{"formula": "Hf3Ir2CuAl3", "sg": "P-62m", "case": "(10-10) surface, 6.2 Å film", "xc": "PET-OMat-S (machine-learned potential)", "surface energy [J/m²]": 2.02}